Within HSE06, SrGa2O4 in Fd-3m is found to have a net spin moment of 0.00 μB/atom.